{"compound": "AlSb", "space_group": "F-43m", "system": "Bi on Al's site", "method": "r²SCAN+rVV10", "Bader charge of the Bi atom (defect charge +2) [e]": 0.20, "Bader charge of the Bi atom (defect charge +1) [e]": 0.27, "Bader charge of the Bi atom (defect charge 0) [e]": 0.34}